DFT results

The reaction La-O + H2O → La-OH + H-O of one molecule with one La-O bond in glassy LaAlO3 (at a representative 2.5 Å La–O bond, with the attacked La coordinated by 8 O, and the leaving O by 1 Al and 3 La at 92°, 98° and 104° to that bond) was studied in r2SCAN on r2SCAN+rVV10 geometries (remark: barely checked against measurements; a learned potential made the glass; other bonds change too; probably about 0.2 eV too low, to judge by coupled cluster on molecules; the search is unsure in glasses with a metal; includes the molecule's move from another atom, where it may react more easily; the attacked bond doesn't fully break; a higher saddle may lie on the way), where its activation barrier (from the molecule's lowest state beside the bond) equals 0.93 eV.

An O atom (bonded to 1 Ga and 3 Zn; 2.67 Å from the defect) at an O vacancy holding one H (charge -1; as H on metal; the missing O was bonded to 1 Ga and 2 Zn; nearest metals Ga at 1.5 Å, Zn at 1.7 Å, Zn at 1.8 Å, Zn at 2.7 Å and Ga at 3.3 Å) in amorphous mixed oxide of indium, gallium and zinc in the atomic proportions 1:3:6 was studied in HSE06 on r2SCAN geometries (remark: such values missed their lab check; a learned potential made the glass; metals trap two of the electrons, and in HSE06 such forms are almost never as stable as charge +1), where its quadrupole coupling C_Q of ¹⁷O equals 3.63 MHz.

Within PBEsol on HSE06 geometries, a carbon–silicon divacancy (V_C–V_Si) in 4H-SiC (4H polytype, charge -1, spin 1/2, on the quasi-cubic site of C and the quasi-cubic site of Si, about Cs symmetry, nucleus: Si with 4 C at 1.82 to 1.90 Å, 1.82 Å from the atom with the most spin, mean of 2 alike) (remark: a mean over unlike nuclei or directions; the isotropic part lacks core polarization) is found to have an isotropic ²⁹Si hyperfine coupling a of 20.7 MHz and an axial ²⁹Si hyperfine coupling b (A∥ = a + 2b) of 0.28 MHz.

Within ωB97M-V//r2SCAN+rVV10 with a CCSD(T) cluster correction, the etch step (*Si)GeH(OH)2 → *SiH + Ge(OH)2(g) (Ge(OH)2 leaving) on Si(111) with a full layer of H, one on each top Si atom (in-plane supercell area: 1.15 nm2) (remark: not checked against measurements) is found to have a reaction energy (to the adsorbed products, before desorption) of 0.47 eV.

Within DFT (PBEsol), the band of the C-C stretch of CH3 bonded to C (mixed with the wag of CH2 bonded to C and Si; one mode per cell) at the reacting site after the step O-H* + Si(nPr)(OMe)3 → O-Si(nPr)(OMe)2* + MeOH on amorphous SiO2 with 4.1 OH per nm² (1.5 nm² cell) (remark: one small patch, and a learned potential made the glass; the product may have lower forms) is found to have a mean length of the stretching bonds of 1.521 Å.

Al(N(CH3)2)Br2/Al3Sc(111) (Al/Sc-terminated) was studied in detailed balance with unit sticking on r2SCAN+rVV10//rev-vdW-DF2 (remark: the same calculation in rev-vdW-DF2 missed its lab check on binding energies), where its log10 of the desorption rate constant in s⁻¹ (200 °C) equals -3.8, its log10 of the desorption rate constant in s⁻¹ (300 °C) equals 0.0 and its log10 of the desorption rate constant in s⁻¹ (400 °C) equals 2.7.

Au2 Ga1 Mg1 in No. 194 was studied in r2SCAN + SOC (remark: not checked against measurements), where its Fermi surface area summed over both spins equals 20.7 Å⁻², its mean Fermi velocity equals 11.6 ×10⁵ m/s and its density of states at the Fermi level equals 0.209 states/(eV atom).

Within ωB97M-V/SMD//B3LYP-D4, the aqueous cleavage of the Si-N bond of SiF3-N(SiH3)2 (a cluster model of silicon nitride) by NH2OH (by its O) (with 3 extra explicit water molecules and 1 M etchant, via an associative route other than the lowest route identified) (remark: this method missed its lab check; ωB97M-V's Si-N barriers are far below those from measured etch rates) is found to have a Gibbs energy barrier at 25 °C (largest rise from the reactants or any minimum reached first) of 62.4 kJ/mol.